First-principles data

Sr3Zn9Ga2 (space group Immm, no. 71); r2SCAN; ε″ (interband, 3 eV): 9.4; ε″ (interband, 5 eV): 4.5
Ba3MgSi2 (space group Ibam, no. 72); r2SCAN shifted to the HSE06 gap; static index of refraction (electronic only): 3.98; optical dielectric constant: 15.8; real part of the complex refractive index at 589 nm: 4.19; optical birefringence (λ → ∞): 0.575; optical anisotropy Δn (589 nm): 0.967; direct absorption edge (α = 1 μm⁻¹): 0.66 eV
Y3Zn4In2 (space group C2/m, no. 12); r2SCAN; first-neighbor distance r(Zn–Zn): 2.50 angstrom; minimum zinc–indium bond distance d_min: 2.69 angstrom; minimum yttrium–zinc bond distance d_min: 3.01 angstrom
Pu4ZrO10 (space group R-3m, no. 166); r2SCAN+U; E_above_hull: 29 meV/atom; crystallographic density Dx: 10.64 g cm⁻³
Ca2MgGeN (space group P4/mmm, no. 123); r2SCAN; shear modulus: 51.6 GPa; elastic modulus: 123 GPa; Poisson's ratio σ: 0.19; crystallographic density Dx: 3.21 g cm⁻³; modulus of hydrostatic compression: 65.5 GPa; universal anisotropy index A^U: 0.31
Ba2Pt3AuBi4 (space group P-4m2, no. 115); r2SCAN+rVV10; intensity reflection coefficient at 450 nm: 43 %; intensity reflection coefficient at 550 nm: 48 %; intensity reflection coefficient at 633 nm: 51 %; intensity reflection coefficient at 650 nm: 52 %
AgGa (space group Pmmn, no. 59); r2SCAN; mean net atomic charge of Ag from Bader analysis: -0.15 e; mean net atomic charge of Ga from Bader analysis: 0.15 e
SrTcPH (space group P4/nmm); r2SCAN; color coordinate L*: 68; CIELAB red-green coordinate a*: -8; CIELAB b*: 2; CIELAB chroma: 9
Sr2Mg6Au3 (space group P-62m, no. 189); r2SCAN; ε″ (interband, 3 eV): 2.7; ε″ (interband, 5 eV): 3.0
C10H6CrO5 (space group P-1, no. 2); r2SCAN+rVV10; C24: -1.8 GPa; C25: 2.2 GPa; C26: 2.3 GPa; C34: -2.1 GPa; C35: -1.1 GPa; C36: -0.9 GPa
InGaTeO6 (space group P-31c); r2SCAN; effective hole mass parallel to the ab plane: 15 m_e; mh* along c: 3.2 m_e
PbCu4(AsO4)3 (space group P-1, no. 2); r2SCAN+U; minimum arsenic–oxygen bond distance d_min: 1.68 angstrom; minimum copper–oxygen bond distance d_min: 1.91 angstrom; minimum lead–oxygen bond distance d_min: 2.50 angstrom